DFT results

AM05 gives MgCdSnSe2S (space group #8) (remark: doubtful: it includes the strain energy of another functional's geometry) a ΔH_mix relative to MgCdSnS3 (P3m1) and MgCdSnSe3 (P3m1) of 5.249 meV per atom.
mBEEF gives MgCdSnSeS2 (space group #8) (remark: doubtful: it includes the strain energy of another functional's geometry) a ΔH_mix relative to MgCdSnS3 (P3m1) and MgCdSnSe3 (P3m1) of 3.772 meV per atom.